## Cu₂MnRb₂Te₄ (C2/m, no. 12), (0 0 1)-oriented surface, 9.6 Å film
r2SCAN results
surface formation energy: 0.18 J/m2

## BaNiAuP (P4/nmm), (100) surface, 3.9 Å film
HSE06 results
CBM depth below vacuum: 4.11 eV

## CHf₃Ni (Cmcm, no. 63)
HSEsol results
mean density of states in a window of roughly ±0.4 eV centred on EF: 0.473 states/eV per atom

## Zr8C3N4O (R-3m), Ge substituting for C, 1 in 6
HSE06 results
remark: doubtful: it includes the strain energy of another functional's geometry
substitutional energy: 4.01 eV

## imiterite Ag₂HgS₂, (0 1 0)-oriented surface, 11.8 Å film
r2SCAN+D3(BJ)-ATM results
ionisation energy: 5.53 eV

## AlGa₂Ni₃ (P4/mmm, no. 123), (1 1 0)-oriented surface, 6.1 Å film
r2SCAN results
electron work function: 4.80 eV

## ordered Ba₀.₂₅Sr₀.₂₅Ca₀.₅Te₂ (P422, no. 89)
PET-MAD-S 1.6 (machine-learned potential) results
bulk elastic modulus: 35 GPa

## HgLi₂Se₄Si (I4̄2m, no. 121), (1 0 0)-oriented surface, 8.6 Å film
r2SCAN results
surface formation energy: 0.52 J/m2

## Mo₂NiTi₃ (P4/mmm, no. 123), Mo-site Ta, 1 in 8
HSE06 results
remark: doubtful: it includes the strain energy of another functional's geometry
substitutional energy: 0.20 eV

## A15 Cr₃Ge, Ge-site Si, 1 in 8
SCAN+rVV10 results
mean density of states in a window of roughly ±0.4 eV centred on EF: 0.714 states/eV per atom

## Sr2CuSO2 (Immm)
PBEsol results
mean density of states in a window of roughly ±0.4 eV centred on EF: 0.144 states/eV per atom

## ordered ZnS₀.₂₅Te₀.₁₂₅Se₀.₆₂₅ (Pm, no. 6)
PBEsol results
mean Te–neighbor distance (4 nearest neighbors): 2.560 Å
mean Se–neighbor distance (4 nearest neighbors): 2.438 Å